First-principles data

optB86b-vdW run on a parallel bilayer of H-MoTe2 in AbA BcB stacking, under a vertical pressure of 0.5 GPa, sites lettered from the bottom, anions in capitals (remark: not checked against measurements; sensitive to the choice of valence shells) finished: interlayer spacing between the facing atomic planes = 3.366 Å
rev-vdW-DF2 run on gaseous GeF4, from the crystal with space group I-43m, 1 formula unit per primitive cell finished: dipole moment = 0.00 D, lowest harmonic wavenumber = 184 cm-1, mean Ge-F bond length = 1.713 Å
r2SCAN on r2SCAN+rVV10 geometries run on dehydrated amorphous SiO₂ with strained, exposed Si sites and 1.4 free OH/nm², O atom (bonded to C, and to Si of the surface) of intact adsorbed MeCHO, coverage 0.69 per nm² (remark: one small patch, and a learned potential made the glass; the surface is metastable, as it has a lower form; at best metastable, as a reacted form is lower) finished: Bader charge of O (ground state) = -1.26 e
PBE0-D3(BJ) on r2SCAN+rVV10 geometries run on organosilicate glass (SiCOH) with two methyl groups to three Si (modelled as Si27C18O45H54), reaction Si-O + HCl → Si-Cl + H-O of one molecule with one Si-O bond, at one 1.62 Å bond picked as typical, with the attacked Si bonded to 4 O, and the leaving O to 2 Si at an angle of 139° to the bond (remark: the same calculation in r2SCAN+rVV10 missed its lab check on reaction energies; the glass is a bond-switching model) finished: reaction energy (from the free gas and the empty glass, negative if favourable) = 0.32 eV